DFT results

PBEsol gives SrPd2Sn(10-14) [R-3m, #166] a work function of 2.61 eV.
r2SCAN gives the (111) surface of K2BiIrO6 [Fm-3m] a work function of 4.24 eV.
r2SCAN predicts that La6In2B(110) [Fm-3m, #225] has a work function of 2.73 eV.
r2SCAN gives OsIr3Al4(100) [Im-3m, #229] a work function of 4.29 eV.
r2SCAN gives V2CH(10-17) [R-3m, #166] a work function of 3.78 eV.
r2SCAN predicts that Ni2Be2Si(11-20) [P3m1, #156] (treated as non-magnetic) has a work function of 4.94 eV.
r2SCAN gives Ni3Ge4(310) [C2/m, #12] (treated as non-magnetic) a work function of 4.57 eV.
PBEsol gives Rh2Te(211) [Fm-3m, #225] a work function of 4.61 eV.